Calculated properties

When tetragonal NbReO6 (niobium rhenium oxide) (space group I4mm) (gap: HSE06, wavelength: 589, thickness: 500) is calculated with r2SCAN with independent particles and HSE06's gap, the spread of the onset of absorption between polarisations is 1.25 eV, the absorption coefficient at 589 nm is 0.04 per μm, the limiting solar efficiency of a film 500 nm thick is 6.6 % and the electronic permittivity by independent particles is 6.22.

When trigonal Cd3Ti4S8Cl6 (space group P-3) is calculated with r2SCAN+D4 with independent particles and HSE06's gap, the spread of the onset of absorption between polarisations is 1.22 eV.

We ran r2SCAN with independent particles and G0W0's gap on rhombohedral HfZrO2Se2 (space group R3) (gap: G0W0, wavelength: 589, thickness: 500) and found that its spread of the onset of absorption between polarisations is 0.01 eV, its absorption coefficient at 589 nm is 0.00 per μm, its electronic permittivity by independent particles is 7.16 and its Abbe number is 16.1.

We ran r2SCAN with independent particles and HSE06's gap on monoclinic SbIF2 (space group Cm) and found that its spread of the onset of absorption between polarisations is 0.25 eV.